Calculated properties

| compound | symmetry | system | theory | remark | result |
|---|---|---|---|---|---|
| a free-standing (110) film of 8 cation layers cut from zinc blende (F-43m) GaN | - | indexed on a 4.5 × 4.5 × 4.5 Å cell, bare | one-shot HSE06 on r2SCAN+rVV10 orbitals and geometries | not checked against measurements | surface energy (mean of both faces) 1.94 J/m²; energy relative to the bulk wurtzite (P63mc) phase 450.8 meV per cation; energy of the crystal that it was cut from relative to the bulk wurtzite (P63mc) phase 17.9 meV per cation |
| W (tungsten) | #229 | I_i diffusion | r2SCAN+rVV10 on rescaled r2SCAN geometries | not checked against measurements; the small cell strains the interstitial, raising its energy; the small cell strains the saddle, raising its energy | migration barrier for diffusion in three dimensions (without zero-point energy) 0.43 eV; migration barrier for diffusion in three dimensions (with zero-point energy from r2SCAN) 0.41 eV |
| a free-standing (001) film of 6 cation layers cut from polar orthorhombic (Pca21) ZrO2 | - | polar axis c, with 1 × (Cl⁻ added on the positive face and H⁺ added on the negative face) per 27 Å² cell | HSE06 on r2SCAN+rVV10 geometries | not checked against measurements; sensitive to the arrangement of H | vacuum level at the polarization's positive face minus that at its negative face 0.33 eV |
| tetragonal rutile tin dioxide | - | In_Sn center, charge -1, no free-carrier scattering, 1e20 defects/cm³ | HSE06 (partly with r2SCAN force constants) + T-matrix and Boltzmann transport | the same calculation in r2SCAN missed its lab check on dopants that give free carriers; the defect's scattering is probably a little low | mean phonon-defect scattering rate from the force-constant change alone (1.5 THz) 0.099 ns⁻¹; mean phonon-defect scattering rate from the force-constant change alone (2 THz) 0.39 ns⁻¹; mean phonon-defect scattering rate from the force-constant change alone (3 THz) 9.3 ns⁻¹; mean phonon-defect scattering rate from the force-constant change alone (4 THz) 15 ns⁻¹; mean phonon-defect scattering rate from the force-constant change alone (6 THz) 22 ns⁻¹; mean phonon-defect scattering rate from the force-constant change alone (8 THz) 50 ns⁻¹ |
| low-density a-InGaZnO4 (ρ = 4.75 g/cm³) | - | Zn atom (neighbours O at 1.84, 1.85 and 1.93 Å; nearest metal In at 2.95 Å; 3.83 Å from the defect) at interstitial H (charge +1; as a hydroxyl; nearest metals In at 2.6 Å, In at 2.6 Å, Zn at 3.7 Å, Zn at 3.7 Å and Zn at 3.8 Å) | HSE06 on r2SCAN geometries | such values missed their lab check; a learned potential made the glass | quadrupole coupling C_Q of ⁶⁷Zn 56.6 MHz; field-gradient asymmetry η 0.37 |
| gas-phase dissociative electron attachment e⁻ + YH(OMe)2 → YH(OMe)⁻ + OCH3 | - | - | CCSD(T)//ωB97X-D3(BJ) | not checked against measurements | thermochemical threshold energy at 0 K 4.05 eV |
| diamond cubic silicon | #227 | Cd_Si center, charge 0, spin 1, about C3v symmetry | DFT-HSE06 | the ground state is unsure | net spin on all the Cd atoms 0.25 electrons; net spin on all the Si atoms 1.75 electrons |
| clean Mo(110) surface | - | trimethylamine adsorbed, 1.12 nm² cell | r2SCAN+rVV10 | - | change in the cell's dipole moment on adsorption (positive if its positive end points outward) 0.63 e Å; change in work function on adsorption -1.03 eV; zero-point correction to the adsorption energy 0.04 eV; harmonic entropy of adsorption (250 °C, 1 bar) -162 J/(mol K) |
| Si(001)-(2×1):H surface with SB steps of the nonrebonded type, bare only at the reaction site | - | reaction CH3* + H* → CH4(g) (recombinative desorption) at two neighbouring atoms of a step's edge (Si-CH3 and Ge-H), 4.73 nm² cell | rev-vdW-DF2//r2SCAN+rVV10 | r2SCAN+rVV10 missed its lab check on barriers; a spin crossing wasn't calculated; a state with two lone dangling bonds may have a lower, spin-polarized form | activation barrier 2.49 eV |
| free-standing HfO2 slab (parent phase: tetragonal P42/nmc, orientation: (101), cation layers: 6) | - | indexed on a 3.6 × 3.6 × 5.2 Å cell, with 2 H2O taken up on each face per 45 Å² cell | r2SCAN+rVV10 | not checked against measurements; sensitive to the arrangement of H | mean bond length of O bound to 3 cations (at the face with the lower vacuum level) 2.11 Å; mean Bader charge of O bound to 3 cations (at the face with the lower vacuum level) -1.32 e; mean bond length of O bound to 4 cations (at the face with the lower vacuum level) 2.18 Å; mean Bader charge of O bound to 4 cations (at the face with the lower vacuum level) -1.35 e; mean bond length of OH bound to 1 cation (at the face with the lower vacuum level) 2.04 Å; mean Bader charge of OH bound to 1 cation (at the face with the lower vacuum level) -0.65 e |
| borosilicate glass (Si30B8O72 model, Si:B = 15:4) | - | reaction B-O + NH3 → B-NH2 + H-O of one molecule with one B-O bond, at one 1.36 Å bond picked as typical, with the attacked B bonded to 3 O, and the leaving O to 1 B and 1 Si at an angle of 143° to the bond, before the molecule comes | r2SCAN+rVV10 | the glass is a bond-switching model | Bader charge of the attacked B 2.43 e; Bader charge of the leaving O -1.63 e |
| Zr at the Mo/SiO2 coincidence phase boundary, (110) plane of Mo against the O-terminated (0001) plane of α-quartz SiO2 | - | one solute atom per 1.19 nm², matched at 17:6 surface cells, rotated by 4.7°, SiO2 strained by -0.9% and -4.3% | DFT-PBEsol | not checked against measurements; an idealized interface, with no sites tried inside the SiO2; the partner has distorted | segregation energy from a substitutional site in bulk Mo (negative if bound) (most stable site) -1.84 eV |